When a complex of Al incorporated on the Hf sublattice and Sc incorporated on the Hf sublattice in polar orthorhombic HfO₂ [Pca2₁] (charge -1, spin 1/2, about C1 symmetry, nucleus: Hf with 7 O at 2.06 to 2.33 Å, 3.61 Å from the atom with the most spin) is calculated with hybrid DFT (HSE06) (remark: this charge is never the stable one; the electron may be partly the host's own; the isotropic part lacks core polarization), the principal ¹⁷⁷Hf hyperfine value (smallest in size) is -2.85 MHz, the principal ¹⁷⁷Hf hyperfine value (middle in size) is -3.64 MHz and the principal ¹⁷⁷Hf hyperfine value (largest in size) is -3.72 MHz. When the band of the bend of OH bonded to Ru and Si (mixed with the rock of CH3 bonded to C; one mode per cell) at the reacting site after the step O-H* + Ru(EtCp)(dmpd) → O-Ru(dmpd)* + EtCpH (dmpd = 2,4-dimethylpentadienyl) on α-cristobalite SiO₂(101) with a single-silanol density of 4.9 nm⁻² (1.6 nm² cell) is calculated with r2SCAN+rVV10 (remark: the product may have lower forms), the share of the named motion in the band is 49 %.